According to PBE0-D3(BJ), gaseous Li(nacnac) (nacnac: N,N'-dimethyl-2,4-pentanediiminato) has a Li-N bond distance, center to ligand of 1.846 Å, a central Li atomic charge from intrinsic atomic orbitals of 0.85 e and a Bader charge of the central Li atom of 0.89 e.
At the ωB97X-D3(BJ) level, gaseous Li(Me-amd)⁺ (doublet, cation of: (N,N'-dimethylacetamidinato)lithium) shows a lithium–nitrogen distance (centre to ligand) of 1.987 Å and a θ_N-Li-N of 67 deg.